MACE-MPA-0 (machine-learned potential) predicts that CaGa2B2O7 in R-3c has an atomic volume of 14.2 Å^3/atom.

r2SCAN gives CsRb3Ir2Cl2Br10 in Pmm2 an atomic volume of 31.8 Å^3/atom.

HSE06 gives MgTl2SiSe4 in I-42m an atomic volume of 27.2 Å^3/atom.

PBEsol predicts that Pb6Se5S in P-62m has an atomic volume of 28.3 Å^3/atom.

r2SCAN gives SrYLuF8 in C2 an atomic volume of 13.0 Å^3/atom.

r2SCAN gives the scandium bismuth sulfide ScBiS3 in P21/m an atomic volume of 26.0 Å^3/atom.

r2SCAN predicts that U2Ir2Tl in P4/mbm (remark: doubtful) has an atomic volume of 21.4 Å^3/atom.

HSE06 gives Ba2GeO2S2 in P21/m an atomic volume of 22.6 Å^3/atom.